Simulation summary

Q: What does PBEsol give for InGaAlN3 (Cm, no. 8)?
A: The lattice constant a is 10.84 Å, the lattice constant b is 3.247 Å, the lattice constant c is 4.621 Å, the density is 5.726 g/cm³, the mean distance to the nearest neighbour is 1.942 Å and the β of the conventional cell is 115.2 °.

Task: estimate the PBEsol result for AlBN2 (Pmc21, no. 26).
Answer: lattice constant a 2.817 Å, lattice constant b 5.014 Å, lattice constant c 4.556 Å, density 3.396 g/cm³, mean distance to the nearest neighbour 1.657 Å and shortest distance between two atoms 1.555 Å

Q: What does PBEsol give for La2ScTl9 (P-3m1, no. 164)?
A: The lattice constant a is 6.725 Å, the lattice constant c is 8.100 Å, the density is 11.31 g/cm³, the mean distance to the nearest neighbour is 3.260 Å and the mean distance from La to its 12 nearest neighbours is 3.371 Å.

Q: What does PBEsol give for the point defect Cu_Li in LiHg3 (P63/mmc, no. 194) (+1.2% (0001) epitaxial strain, dopant fraction 1/6)?
A: The lattice constant a is 6.318 Å, the lattice constant c is 4.648 Å, the mean distance from the doped site to its 12 nearest neighbours is 3.034 Å and the change in volume per atom is -1.328 %.